First-principles data

r2SCAN predicts that Cu-site Zn (site 2 of 3) in Cu2O3 (space group No. 65) (1 of 12 replaced) has a DOS within ~0.4 eV of E_F of 0.403 states/eV per atom, a near-E_F spin polarization of -15.80 %, a net spin magnetic moment per cell of 6.718 μB and a largest local spin magnetic moment μ_spin of 0.648 μB.
optB88-vdW predicts that an ordered LaGa0.8Al0.2(101) slab (space group No. 123) (thickness t = 14.6 Å) (remark: doubtful: it includes the strain energy of another functional's geometry) has a surface formation energy of 1.2 J m⁻².